DFT results

CaCu2Al2 (space group P4/nmm), (100) surface, 4.1 Å film by PBEsol => work function Φ 3.59 eV
Ti2Pd3 (space group Cmcm), (110) surface, 4.4 Å film by HSE06 => work function Φ 3.94 eV
Ti4Ru5Ge(101) surface (space group P4/mmm), 11.9 Å thick film by v2-sregTM => work function Φ 3.76 eV
Pt8Al, (100) film, about 8 Å thick ({110} on the underlying cubic axes), with Ni for the outermost Pt by v2-sregTM => work function Φ 4.29 eV
Ta4Mo3(0001) surface (space group R-3m), 13.1 Å thick film by HSE03 => work function Φ 3.73 eV
SrPt3Si2 (space group P63/mmc), (10-10) surface, 3.6 Å film by r2SCAN => work function Φ 4.09 eV
SrNi4In2 (space group I4/mcm), (101) surface, 13.8 Å film by r2SCAN+rVV10 => work function Φ 3.61 eV
Ti4Fe(101) surface (space group I4/m), 11.0 Å thick film by HSE06 => work function Φ 3.22 eV
VSe2, substitutional I on the Se site (I(Se)) in a sheet, x_I = 7.14% by PBEsol (remark: doubtful) => work function Φ 5.09 eV
Ta8Ru(110) surface (space group I4/mmm), 6.9 Å thick film by r2SCAN+SOC => work function Φ 4.91 eV
NbWS2Te2, neutral W vacancy in a sheet, 36-atom cell by r2SCAN (remark: doubtful) => work function Φ 5.11 eV
Mg5Pd(110) surface (space group P4/mmm), 9.1 Å thick film by HSE06 => work function Φ 3.74 eV
hexagonal VSi2(11-20) surface, 7.6 Å thick film by r2SCAN => work function Φ 4.42 eV [experiment: VSi2 (P6222): work function = 3.2 eV (298 K)]
HfIrCoAl (space group F-43m), (110) surface, 6.5 Å film by vdW-DF-cx => work function Φ 4.24 eV
BaZn(11-20) surface (space group P63/mmc), 11.5 Å thick film by AM05 => work function Φ 1.22 eV
LuFe4Ge2(100) surface (space group P42/mnm), 3.5 Å thick film by HSE06 (remark: doubtful) => work function Φ 4.38 eV